Relaxed structures from a DFT study of gaseous SeMePh; name: methyl(phenyl)selenium

They can include metastable forms and fragments. An ion may have rearranged or come apart. Learned potentials proposed many of the starting structures.

The neutral form of SeMePh (7 C, 8 H and 1 Se atoms, singlet), relaxed in ωB97X-D3(BJ):
16
pbc="F F F"
Se 0.262 -1.525 -1.794
C 1.172 -0.147 -2.791
H 0.51 0.71 -2.973
H 2.086 0.174 -2.274
H 1.444 -0.601 -3.753
C 0.223 0.746 0.044
C -0.101 1.355 1.26
C -0.767 0.643 2.256
C -1.113 -0.693 2.028
C -0.793 -1.306 0.819
C -0.123 -0.589 -0.183
H 0.745 1.326 -0.719
H 0.175 2.401 1.425
H -1.018 1.123 3.205
H -1.636 -1.264 2.8
H -1.066 -2.352 0.649

The cation of SeMePh (7 C, 8 H and 1 Se atoms, charge +1, doublet), relaxed in ωB97X-D3(BJ):
16
pbc="F F F"
Se 0.714 2.127 -0.415
C 2.101 2.012 0.907
H 1.653 1.84 1.895
H 2.616 2.981 0.889
H 2.8 1.208 0.638
C -1.183 0.303 -1.234
C -1.861 -0.904 -1.247
C -1.472 -1.931 -0.373
C -0.398 -1.753 0.52
C 0.293 -0.555 0.548
C -0.097 0.485 -0.332
H -1.477 1.112 -1.91
H -2.696 -1.055 -1.936
H -2.009 -2.883 -0.385
H -0.109 -2.564 1.192
H 1.124 -0.423 1.243

The anion of SeMePh (7 C, 8 H and 1 Se atoms, charge -1, doublet), relaxed in ωB97X-D3(BJ):
16
pbc="F F F"
Se -2.278 0.144 -2.162
C 1.779 -0.053 -1.873
H 1.823 -0.073 -0.781
H 0.802 -0.006 -2.364
H 2.702 -0.08 -2.459
C -0.88 1.242 0.122
C -0.13 1.189 1.297
C 0.201 -0.041 1.881
C -0.246 -1.213 1.258
C -0.996 -1.157 0.083
C -1.33 0.072 -0.53
H -1.12 2.209 -0.331
H 0.209 2.122 1.763
H 0.793 -0.085 2.801
H -0.001 -2.189 1.694
H -1.33 -2.08 -0.399
